r²SCAN+U gives Co<sub>3</sub>W(PO<sub>4</sub>)<sub>6</sub> (space group P1, no. 1) an electrons per atom (filled shells, Co 3d) of 6.7, a band centre from the Fermi level (filled shells, Co 3d) of -5.01 eV, an electrons per atom (filled shells, W 5d) of 3.0, a band centre from the Fermi level (filled shells, W 5d) of -5.73 eV, an electrons per atom (filled shells, P 3p) of 1.0 and a band centre from the Fermi level (filled shells, P 3p) of -5.22 eV.
r²SCAN gives CrU<sub>2</sub>Se<sub>6</sub> (space group P2<sub>1</sub>/c, no. 14) an electrons per atom (filled shells, Cr 3d) of 4.8, a band centre from the Fermi level (filled shells, Cr 3d) of -2.20 eV, an electrons per atom (filled shells, U 6d) of 2.4, an electrons per atom (filled shells, U 5f) of 2.9, a band centre from the Fermi level (filled shells, U 5f) of -0.84 eV and an electrons per atom (filled shells, Se 4p) of 4.3.
r²SCAN+rVV10 gives C<sub>10</sub>H<sub>22</sub>N<sub>2</sub>O<sub>4</sub>Zn (space group C2/c, no. 15) an electrons per atom (filled shells, C 2p) of 2.8, a band centre from the valence band top (filled shells, C 2p) of -4.86 eV, an electrons per atom (filled shells, O 2p) of 4.8 and a band centre from the valence band top (filled shells, O 2p) of -2.82 eV.
r²SCAN+rVV10 gives SrMnC (space group P4/nmm, no. 129) an electrons per atom (filled shells, Mn 3d) of 5.8, a band centre from the Fermi level (filled shells, Mn 3d) of -2.93 eV, an electrons per atom (filled shells, C 2p) of 3.6 and a band centre from the Fermi level (filled shells, C 2p) of -4.02 eV.
r²SCAN predicts that BaRh<sub>2</sub>BiSb (space group P2<sub>1</sub>/m, no. 11) has an electrons per atom (filled shells, Ba 5p) of 6.0, a band centre from the Fermi level (filled shells, Ba 5p) of -13.44 eV, an electrons per atom (filled shells, Rh 4d) of 8.6, a band centre from the Fermi level (filled shells, Rh 4d) of -2.15 eV, an electrons per atom (filled shells, Bi 6s) of 1.8 and a band centre from the Fermi level (filled shells, Bi 6s) of -11.17 eV.
r²SCAN predicts that Na<sub>2</sub>SrAg<sub>2</sub>As<sub>2</sub> (space group R-3m, no. 166) has an electrons per atom (filled shells, Ag 4d) of 9.9, a band centre from the Fermi level (filled shells, Ag 4d) of -5.12 eV, an electrons per atom (filled shells, As 4s) of 1.8, a band centre from the Fermi level (filled shells, As 4s) of -10.98 eV, an electrons per atom (filled shells, As 4p) of 4.6 and a band centre from the Fermi level (filled shells, As 4p) of -2.57 eV.
r²SCAN gives Dy2MgGe2 (space group P4/mbm) an electrons per atom (filled shells, Dy 5d) of 2.3, a band centre from the Fermi level (filled shells, Dy 5d) of -2.17 eV, an electrons per atom (filled shells, Ge 4s) of 1.4, a band centre from the Fermi level (filled shells, Ge 4s) of -8.81 eV, an electrons per atom (filled shells, Ge 4p) of 3.2 and a band centre from the Fermi level (filled shells, Ge 4p) of -2.67 eV.
r²SCAN predicts that Fe<sub>2</sub>Co<sub>3</sub>Pt (space group P-1, no. 2) has an electrons per atom (filled shells, Fe 3d) of 6.7, a band centre from the Fermi level (filled shells, Fe 3d) of -3.07 eV, an electrons per atom (filled shells, Co 3d) of 7.7, a band centre from the Fermi level (filled shells, Co 3d) of -2.71 eV, an electrons per atom (filled shells, Pt 5d) of 9.0 and a band centre from the Fermi level (filled shells, Pt 5d) of -4.18 eV.